Simulation summary

Calculations on Si6 Ta2 Ti1 in C222, No. 21 (-1% uniaxial strain along [010]) with PBE yield a lattice constant a of 4.778 Å, a b of 8.209 Å, a c-axis lattice parameter of 6.606 Å, a calculated density of 7.412 g/cm3, a mean nearest-neighbour distance of 2.572 Å and a minimum first-shell coordination distance d<sub>min</sub> of Si of 2.554 Å.

With vdW-DF-cx, we obtain for a sheet of TlF a conduction band minimum below the vacuum level of 1.91 eV.

With r2SCAN, we obtain for FeIr3Sn4 in R3 (remark: not the ground state; doubtful: it includes the strain energy of another functional's geometry) a heat of formation of 0.05 eV/atom.

Calculations on a sheet of WMoS4 (+2% uniaxial strain in its plane, at right angles to a shortest lattice vector) with PBEsol yield a lattice constant a of 3.131 Å, a b of 5.554 Å, a mean nearest-neighbour distance of 2.396 Å, a thickness between the outermost atoms of 3.109 Å, a minimum first-shell coordination distance d<sub>min</sub> of W of 2.397 Å and a largest W–ligand distance in the first coordination shell of 2.406 Å.